Simulation summary

Calculations on the complex between the products MoO(NH$_2$)F$_3$ and SiF(NH$_2$)$_3$ of the gas-phase reaction of MoOF$_4$ with Si(NH$_2$)$_4$ (singlet; second reactant: a molecular model of an amino group; surface modeled: silicon nitride) with ωB97X-D3(BJ) yield a Mo-F distance (bond that the reaction breaks) of 4.06 Å, a Mo-F Mayer bond order (bond that the reaction breaks) of 0.00, a Si-N distance (bond that the reaction breaks) of 3.48 Å, a Si-N Mayer bond order (bond that the reaction breaks) of 0.00, a Mo-N distance (bond that the reaction forms) of 1.91 Å and a Mo-N Mayer bond order (bond that the reaction forms) of 1.30.
Calculations on one Na atom on suspended single-layer h-BN with a 21.8° tilt GB made of 5-7 rings, B-B bonded (where it lands from above) with r2SCAN+rVV10 yield a Bader charge of Na of 0.54 e, a Hirshfeld moment of Na of 0.43 μB, a net spin moment of 1 μB, a shortest Na-N distance of 2.73 Å and a shortest Na-B distance of 2.80 Å.
With LDA, we obtain for tetragonal (P42/nmc) ZrO2 with Gd on 6.25% of the cation sites and F on 3.12% of the anion sites (stress-free, one quasi-random Zr30Gd2O62F2 cell) (remark: not checked against measurements) a mean optical permittivity of 5.46.
Calculations on orthorhombic Pca2_1 ZrO$_2$:Ce with Ce on 12.5% of cation sites and the dopants put into adjacent cation planes in turn, the planes normal to the polar phase's c axis (stress-free, Zr28Ce4O64 cell, uniform polarization reversal with the polar and spacer layers swapping roles) with r2SCAN+rVV10 yield a mean travel of the anions relative to the cations of 0.521 Å and an effective charge of an anion over its travel of -1.96 e.
With r2SCAN + T-matrix and Boltzmann transport, we obtain for Ba on Mg's site in MgO in Fm-3m (neutral) (remark: this method missed its lab check) a threshold defect concentration (lowering the lattice thermal conductivity at 300 K by 10%) of 1.3e+19 cm⁻³ and a threshold defect concentration (lowering the lattice thermal conductivity at 300 K by 50%) of 2e+20 cm⁻³.
With ωB97X-D3(BJ), we obtain for gaseous SbH2I⁺ (doublet, cation of: dihydridoiodoantimony) a Hirshfeld charge on the Sb atom of 0.62 e, a Hirshfeld charge on each H atom of 0.05 e, a Hirshfeld charge on the I atom of 0.28 e, a Hirshfeld spin population on the Sb atom of 0.58, a Hirshfeld spin population on each H atom of 0.06 and a Hirshfeld spin population on the I atom of 0.29.
With rev-vdW-DF2 with HSE06 band edges, we obtain for Ga on Zn's site in wurtzite ZnO in P63mc (with the pure elements as reservoirs) (remark: not checked against measurements) a formation energy with Fermi level in mid gap of -1.79 eV and a most stable charge with Fermi level in mid gap of 1 e.
With PBE0-D3(BJ)//ωB97X-D3(BJ), we obtain for the gas-phase dissociation Si(iBu)F3 → SiF3 + iBu (remark: not checked against measurements) a bond dissociation energy at 0 K of 4.06 eV.
Calculations on pseudomorphic Pt on Ir(111) with r2SCAN+rVV10 (remark: this method missed its lab check on wetting) yield an energy per atom to add monolayer 1 from the unstrained bulk metal (negative if it wets) of -0.37 eV, an energy per atom to add monolayer 2 from the unstrained bulk metal of -0.03 eV, an energy per atom to add monolayer 3 from the unstrained bulk metal of 0.07 eV, a change in surface energy from the first monolayer, against the bulk metal of -0.94 J/m², a binding energy per atom of the first monolayer against free atoms (positive if bound) of 6.48 eV and an energy per atom to bury the first monolayer under the substrate's top layer of 0.62 eV.
With r2SCAN, we obtain for GaAs:Ge (F-43m, [Ge] = 1.4×10²¹ cm⁻³, 6.25% of the Ga sublattice) (periodic array of neutral dopants, at the undoped r2SCAN lattice, no spin-orbit coupling) (remark: not checked against measurements) a dopant scattering potential for electrons (rms matrix element times cell volume, between states 1.11 Å⁻¹ apart and 0.41 eV from the band edge) of 89 eV Å³.
With r2SCAN with semicore states, we obtain for an In atom (bonded to 6 O at 2.13 to 2.44 Å) in amorphous indium gallium oxide with an atomic In:Ga ratio of 2:1 (defect-free, quenched sample 1) (remark: such values missed their lab check, which had only other elements; a learned potential made the glass) a quadrupole coupling C_Q of ¹¹⁵In of 214 MHz.
With rev-vdW-DF2, we obtain for Al(C$_2$H$_5$)Br$_2$ on the mixed aluminum/scandium-terminated Al$_3$Sc (111) surface (remark: this method missed its lab check on binding energies; some starts fell apart, so it may be short-lived) a harmonic free energy of adsorption at 10 Pa (200 °C) of -0.71 eV, a harmonic free energy of adsorption at 10 Pa (300 °C) of -0.44 eV and a harmonic free energy of adsorption at 10 Pa (400 °C) of -0.17 eV.
With PBE0-D3(BJ)/SMD//B3LYP-D4, we obtain for the cleavage of the W–O bond by H$_3$PO$_4$ in water for the WO$_2$(OH)-OWO$_2$OH cluster model of WO$_3$ (3 further explicit waters, etchant at 1 mol/L, a path on which the metal first binds the new group) (remark: this method missed its lab check; rough, as its top isn't a saddle; the metal has fewer neighbors than in many solids, so may react far more easily than its film; the metal may hold too few waters; ωB97M-V's barriers on metals are below measured ones; forms with a further bridge, which can be much lower, were left out) a Gibbs energy barrier at 25 °C (largest rise from the reactants or any minimum reached first) of 23.1 kJ/mol and a log10 of the Eyring rate per bond in s⁻¹ (25 °C, 1 mol/L of etchant) of 8.7.
Calculations on one CO2 molecule in porous methylated silica glass (SiCOH) containing two CH3 groups per three Si (modeled by Si$_{27}$C$_{18}$O$_{45}$H$_{54}$) (at one cell's bottleneck, centred 2.5 Å from the nearest atom of the undisturbed glass, closest contact O to H 2.64 Å) with transition-state theory on r2SCAN+rVV10 (remark: not checked against measurements; the glass is a bond-switching model; may hold only below about 10^5 Pa; one of the path's saddles is unconfirmed, so the barrier may be too low; uncertain by an order of magnitude or more; a real film may be far more permeable) yield a log10 of the permeability in mol/(m s Pa) (that cell's, dilute gas, 25 °C) of -10.0.
With r2SCAN with HSE06 band edges, we obtain for a manganese substitutional on yttrium in yttrium aluminum nitride (YAl$_3$N$_4$) in Cm (an ordered alloy) (remark: a further charge may be stable; this method missed its lab check) a highest stable charge of 2 e and a lowest stable charge of -1 e.
With PBEsol, we obtain for Ruddlesden-Popper Sr4Ti3O10 ((001) film clamped to the lattice of SrVO3, space group Cmce, the ideal Ruddlesden-Popper cell's axes a ≤ b, single domain at 0 K and fixed strain) (remark: the same calculation in r2SCAN+rVV10 missed its lab check) a permittivity between fields of ±1 MV/cm (normal to the film) of 53.5, a polarization induced by 1 MV/cm (normal to the film) of 4.65 μC/cm² and an energy density stored at 1 MV/cm (normal to the film) of 2.30 J/cm³.